DFT results

Task: estimate the r2SCAN with half a core hole result for an O atom (neighbours Ga at 1.87 Å (which has 5 O), Ga at 1.90 Å (5 O), Zn at 1.93 Å (4 O)) in underdense amorphous InGaZnO4 of density 5.53 g/cm³ (defect-free, quenched sample 7, 1 eV broadening, energy scale calibrated to ZnO's measured peak) (remark: such values missed their lab check; a learned potential made the glass).
Answer: onset of the O K-edge absorption (where the cross-section reaches 0.25 Mb) 532.60 eV, centroid of the O K-edge absorption (over 528 to 548 eV) 539.13 eV, peak energy of the O K-edge absorption (1st of 3 peaks) 535.5 eV, peak energy of the O K-edge absorption (2nd of 3 peaks) 538.9 eV and peak energy of the O K-edge absorption (3rd of 3 peaks) 546.9 eV